Simulation summary

Compound; Space group; System; Functional; Result
Hf2Sn3S4Se6; P3m1; -; PET-OMat-S+D3(BJ) (machine-learned potential); incompressibility 36 GPa
triclinic C₆H₈B₂Te₄; P1̄, #2; -; HSE06+D3; calculated lowest direct bandgap 2.409 eV
trigonal InSbSSe₂; P3m1, #156; uniaxially strained by +1% along [112̄0], zero transverse strain; r²SCAN+D3(BJ); calculated lowest direct bandgap 0.687 eV
cubic Mn₂OsSi; F4̄3m, #216; same cell size and shape as Mn₂FeSi; WC; net spin moment 0.50 μB/atom
tetragonal PtAl₄Pb; P4/mmm, #123; -; r²SCAN+SOC; average DOS within approximately ±0.2 eV of the Fermi level 0.221 states/eV per atom
rhombohedral Ca₄Co₃Ir₃Pb₂; R3̄m, #166; +3% biaxial strain parallel to (0001), zero out-of-plane strain; DFT (PBEsol); net spin moment 0.28 μB/atom
tetragonal CaPd₂SiP; I4mm, #107; uniaxial strain ∥ [100]: +1%; DFT (r2SCAN); mean atomic volume 17.0 Å^3/atom
tetragonal Ti₂TaSn; P4₂/mmc, #131; +2% biaxial strain parallel to (001), zero out-of-plane strain; hybrid DFT (HSE06); calculated electronic band gap 0.00 eV
tetragonal PuPd₂Si₂; I4/mmm, #139; (110) biaxial strain, ε = +1.6%; DFT (PBEsol); net spin moment 0.00 μB/atom
Heusler ScPt₂Al; -; -; BEEF-vdW; "average DOS within approximately ±0.2 eV of the Fermi level 0.461 states/eV per atom; mean magnitude of the group velocity on the Fermi surface 7.088 10⁵ m/s"
Ga3AlSe2S2; P3m1; -1.2% uniaxial strain along [1-100]; HSEsol; calculated electronic band gap 2.04 eV
cubic CsVCl₆; F4̄3m, #216; -; hybrid DFT (HSE06); calculated electronic band gap 2.16 eV